Computed values

Compound  Space group  Case  Theory  Remark  Result
a-Al2O3 on a-InGaZn4O7  -  O atom (bonded to 1 H at 0.96 Å, 1 Zn at 2.00 Å and 1 In at 2.29 Å; bonded to the added H; 6.0 Å into the amorphous InGaZn4O7 from the interface) at Sn on Zn's site with added H (charge +3; 6.2 Å into the amorphous InGaZn4O7 from the interface) in a stack  HSE06 ΔSCF  atoms' shifts narrowly missed their lab check; one small model of the interface; includes a wider rearrangement of the stack  core-level O 1s binding-energy shift (relative to the same atom without the defect) 3.06 eV
am-Al2O3 with a surface OH concentration of 7.2 per nm²  -  Mo atom (bonded to 4 N) of intact adsorbed Mo(NtBu)2(NMe2)2, coverage 0.45 per nm²  r²SCAN+rVV10  one small patch, and a learned potential made the glass; the surface is metastable, as it has a lower form; at best metastable, as a reacted form is lower; a bond of the surface opens  shortest bond length Mo-N 1.74 Å; longest bond length Mo-N 2.16 Å; height above the adsorbate-free surface's top heavy atom 1.1 Å
α-cristobalite SiO2(101) with 4.9 single silanols per nm²  -  Sb atom (in C6H18ClGaSbSi2; bonded to Ga and 2 Si) of the adsorbed product of the step O-GaCl2* + Sb(SiMe3)3 → O-GaCl(Sb(SiMe3)2)* + SiMe3Cl (earlier: GaCl3 monomer binds at O-H and loses Cl as HCl), coverage 0.61 per nm²  r²SCAN ΔSCF on r²SCAN+rVV10 geometries  not checked against measurements; the product may have lower forms  initial-state part of the Sb 3d5/2 shift (relative to Sb bonded to 3 Si in gaseous Sb(SiMe3)3) 1.02 eV
amorphous indium-gallium oxide (2:1 In:Ga)  -  In atom (bonded to 6 O; 3.71 Å from the defect) at interstitial H (charge -1; as H on metal; nearest metals In at 1.7 Å, Ga at 2.6 Å, In at 2.8 Å, In at 3.0 Å and In at 3.4 Å)  LAK on r²SCAN geometries  such values missed their lab check, which had only other elements; a learned potential made the glass; usually not the lowest form at this charge; includes a lasting rearrangement of the glass  quadrupole coupling C_Q of ¹¹⁵In -162 MHz
Au_4/(2×1)-O/Mo(110) (θ_O = 0.5 ML, O at 3-fold hollow sites)  -  lowest form found, unreacted with the surface  RPBE  the same calculation in r2SCAN+rVV10 missed its lab check; a larger cell may hold a lower, longer shape; a cluster changed between flat and heaped in this method  binding energy per atom against isolated adatoms (positive if bound) 0.05 eV; energy to detach one atom as an isolated adatom -0.13 eV; energy per atom relative to the bulk metal 0.19 eV; binding energy per atom against free atoms (positive if bound) 2.27 eV; energy to split into adsorbed clusters of 2 and 2 atoms -0.02 eV
Si diffusion along the coincidence interface of Rh(111) with bcc Ta(110)  -  matched at 6:5 surface cells, rotated by 19.5°, Ta strained by -0.4% and -2.4%  PBEsol  the same calculation in r2SCAN missed its lab check; an idealized interface  energy of the substitutional Si above the most stable state of Si there 0.00 eV
water attack on cluster-modeled AlN (Al(NH2)2(NH3)-NHAl(NH2)2(NH3)) with Al-N bond rupture in aqueous solution  -  3 further explicit waters, in pure water, hydrolysis  ωB97M-V/C-PCM//B3LYP-D4  this method missed its lab check; the metal has fewer neighbors than in many solids, so may react far more easily than its film; the metal may hold too few waters; ωB97M-V's barriers on metals are below measured ones; forms with a further bridge, which can be much lower, were left out  Gibbs energy barrier at 25 °C (largest rise from the reactants or any minimum reached first) 31.5 kJ/mol; log10 of the Eyring rate per bond in s⁻¹ (25 °C, in pure water) 7.3
F at the Σ9 (114)[1-10] symmetric tilt grain boundary in fcc Ir  -  0.8 solute atoms per nm²  r2SCAN  this method missed its lab check; a lower structure may exist  segregation energy from its most stable site in bulk Ir (negative if bound) (most stable site) -1.67 eV
GaAs (gallium(III) arsenide)  F-43m, No. 216  Sn substituting for Ga at the As core of a 90° Shockley partial, Burgers vector 1/6⟨112⟩, line along ⟨110⟩, glide plane (111), core structure: glide set, with the double-period reconstruction, one defect per 16.0 Å of line  r2SCAN  not checked against measurements; includes the potential of a charged line, which depends on the cell  transition level above the bulk valence band (+1/-1, at the core) 0.35 eV; transition level above the bulk valence band (-1/-2, at the core) 0.50 eV; transition level above the bulk valence band (-2/-3, at the core) 0.70 eV
hydroxyl-covered wurtzite-type ZnO(0001) bearing 5.6 bridge-bonded OH groups per square nanometer  -  surface O atom (bonded to H and Zn; accepting an H bond from O; 0.6 Å above the adsorbate-free surface's top heavy atom; one of 2 alike) beside intact adsorbed H2O2, coverage 0.92 per nm²  PBEsol ΔSCF on r²SCAN+rVV10 geometries  the slab has an unscreened polarization field; the slab's own field lowers the top's lines by roughly 0.2 eV against the substrate's; at best metastable, as a reacted form is lower; a bond of the surface opens  core-level O 1s binding energy (from the vacuum level of the adsorbate-free surface, calibrated to one measured line) 534.64 eV; core-level O 1s binding-energy shift (relative to the substrate's own line) 1.11 eV
W interstitial in a-LaAlO3  -  mean over cells' lowest sites  r²SCAN+rVV10 on r²SCAN geometries  not checked against measurements; a learned potential made the glass  transition level above valence band (+6/+5) 1.79 eV; transition level above valence band (+5/+4) 1.86 eV; transition level above valence band (+4/+3) 2.40 eV; transition level above valence band (+3/+2) 2.86 eV; transition level above valence band (+2/+1) 3.17 eV; transition level above valence band (+1/0) 3.26 eV
zircon-type ZrSiO4  -  cobalt interstitial (Co_i)  HSE06  a lower state may be missing; this method missed its lab check on levels  emission width at 300 K (electron capture at charge +2) 0.68 eV
Si,Ti-codoped polar orthorhombic ZrO2 (Pca2₁) with 3.12% Si and 3.12% Ti on the cation sites  -  stress-free, one quasi-random Zr30SiTiO64 cell, uniform polarization reversal through the tetragonal structure  r²SCAN+rVV10  the polar phase is strongly distorted  mean travel of the anions relative to the cations 0.432 Å; effective charge of an anion over its travel -1.96 e
HfH(cyclo[CCHCHCHCH]) adsorbed on Hf/N-terminated HfN(100)  -  -  rev-vdW-DF2  -  net Bader charge on the adsorbate -0.55 e; work function change on adsorption (one adsorbate per 1.03 nm²) 0.54 eV; highest harmonic wavenumber of the adsorbate 3124 cm-1
gaseous Ni(PF3)  -  name: (trifluorophosphine)nickel  CCSD(T)//ωB97X-D3(BJ)  not checked against measurements; spin-contaminated; this method's vertical and adiabatic electronic energies are in an impossible order, so at least one is poor  adiabatic electron affinity 0.67 eV
amorphous InGaZnO4 with 6.9 OH per nm²  -  band of the bend of OH bonded to Ga and In (the higher in wavenumber of 2 such; one mode per cell) at the reacting site after the step O-MoO2Cl* + H2O → O-MoO2(OH)* + HCl (earlier: MoO2Cl2 binds at O-H and loses Cl as HCl), 1.2 nm² cell  r²SCAN+rVV10  not checked against measurements; one small patch, and a learned potential made the glass; the product may have lower forms  infrared intensity (per cell, field normal to the surface) 1.2 km/mol
Ru (ruthenium metal)  P63/mmc, No. 194  Ti_Ru-N_i pair, 96-site supercell, 1.98 Å apart, sharing 4 host neighbours, N beside 5 Ru  PBEsol on rescaled r²SCAN geometries  not checked against measurements  binding energy (positive if they attract) 0.924 eV
gaseous GeEt4  -  name: tetraethylgermane  G0W0@ωB97X-D3(BJ)//ωB97X-D3(BJ)  not checked against measurements  binding energy of occupied level 12 (counted from the highest, with levels of like energy grouped) 20.6 eV; binding energy of occupied level 13 (counted from the highest, with levels of like energy grouped) 23.8 eV; binding energy of occupied level 14 (counted from the highest, with levels of like energy grouped) 24.3 eV
amorphous gallium-zinc oxide (5:1 Ga:Zn)  -  Ga atom (bonded to 4 O; 1.96 Å from the defect) at an O vacancy (charge +2; the missing O was bonded to 2 Ga and 1 Zn; nearest metals Ga at 2.0 Å, Ga at 2.1 Å, Zn at 2.5 Å, Ga at 3.6 Å and Zn at 3.7 Å)  HSE06 on r²SCAN geometries  such values missed their lab check; a learned potential made the glass; the sign means little, as η is near 1  quadrupole coupling C_Q of ⁷¹Ga -25.2 MHz
otherwise H-covered Si(111)  -  band of the B-H stretch of BH3 bonded to Si (the higher in wavenumber of 2 such; one mode per cell) at the reacting site after the step B2H6(g) → BH3* + BH3(g) (at two neighbouring top atoms (bare Si and bare Si)), 1.2 nm² cell  r²SCAN+rVV10  the product may have lower forms  harmonic wavenumber 2450 cm-1; anharmonic wavenumber (Morse estimate) 2345 cm-1; harmonic wavenumber with D in place of H 1786 cm-1
a shorted capacitor of polar (Pca21) Hf0.5Zr0.5O2 (111) between Pt(111) electrodes  -  6 cation planes thick, ordered alloy, fcc Pt strained to fit the film, abrupt single-domain model, polarization counted from cubic fluorite, with 1/2 H added for each outermost cation at its top interface, polarized toward the top interface  r²SCAN+rVV10  not checked against measurements; an electrode reconstructed  out-of-plane zero-field polarization of the structure in the film's middle (counted from cubic fluorite) 29.9 μC/cm²; electric displacement field in the film's middle 29.2 μC/cm²; out-of-plane strain in the film's middle (relative to the bulk at the same in-plane lattice) -0.1 %
N dopant at the O site of amorphous Ga-Zn-O with cation ratio Ga:Zn = 1:1  -  mean over sites  r2SCAN  a learned potential made the glass; not checked against measurements, and a related check on crystals missed; the RPA puts such levels lower in energy  transition level below conduction band (+1/-1) 1.16 eV
amorphous indium-gallium oxide (3:1 In:Ga)  -  In atom (bonded to 6 O; 2.36 Å from the defect) at interstitial H (charge -1; as a hydroxyl; nearest metals In at 2.3 Å, In at 2.4 Å, In at 2.7 Å, In at 2.9 Å and In at 2.9 Å)  r2SCAN  such values missed their lab check, which had only other elements; a learned potential made the glass; metals trap two of the electrons, and in HSE06 such forms are almost never as stable as charge +1; the sign means little, as η is near 1  quadrupole coupling C_Q of ¹¹⁵In 139 MHz; field-gradient asymmetry η 1
diamond-cubic germanium  Fd-3m, No. 227  cobalt on a lattice site (CoGe), at the measured lattice, charge 0, spin 1/2, about C3v symmetry, nucleus: Co with 4 Ge at 2.35 to 2.38 Å, part of the defect and with the most spin  HSE06  not checked against measurements; may be spin-contaminated  quadrupole coupling eQVzz/h of ⁵⁹Co -30.7 MHz; field-gradient asymmetry η 0.00